Calculated properties

formula	case	functional	remark	lattice relaxation energy in charge state +3, starting from the relaxed structure of charge state +2 [eV]
monoclinic hafnium(IV) oxide	substitutional N on the O site adjacent to an O monovacancy, 3-fold Hf-coordinated O site (mean distance 2.08 Å) and 3-fold Hf-coordinated O site (mean distance 2.08 Å), total magnetic moment 0 μB for q = +3 and 1 μB for q = +2, metastable configuration for q = +3	r2SCAN	one charge is never the lowest (negative U); from an extrapolated curve; such values missed their lab check	1.49